Simulation summary

Compound; System; Method; Length of the Ti–N bond that is cleaved in the reaction [Å]; Ti-N Mayer bond order (bond broken by the reaction); Length of the H–I bond that is cleaved in the reaction [Å]; H-I Mayer bond order (bond broken by the reaction); r(Ti–I) for the bond made in the reaction [Å]; Titanium-iodine bond order from Mayer analysis for the bond that the reaction forms
transition state of the gas-phase protolysis Ti(N(CH3)2)3Cp + HI → Ti(N(CH3)2)2CpI + HN(CH3)2; singlet PES, step 2/2; ωB97X-D3(BJ); 2.99; 0.13; 2.54; 0.07; 2.78; 0.86